DFT results

Crystal & Space group & Case & Functional & Calculated band gap [eV] \\
\hline
CaAl2Si2-type Mg$_{2}$BaAs$_{2}$ & P$\bar{3}$m1 & (11$\bar{2}$0) slab, 11.2 Å thick layer & PBEsol & 1.01 \\